First-principles data

With GGA-PBEsol, we obtain for Nb substituting for Ti (site 3 of 3) in Be4HfTi3Si4 (P2/m) (1 in 6) a unit cell dimension a of 6.349 angstrom, a lattice constant b of 3.666 angstrom, a cell length c of 6.612 angstrom, an average nearest-neighbor distance at the 12-coordinate dopant site of 2.673 angstrom and a relative change in mean atomic volume of 0.356 %.
Calculations on P substituting for O in Bi2O2Se (I4/mmm) (1 in 10) with GGA-PBEsol yield a unit cell dimension a of 3.947 angstrom, a cell length c of 12.25 angstrom, an average nearest-neighbor distance at the 4-coordinate dopant site of 2.594 angstrom and a relative change in mean atomic volume of 4.442 %.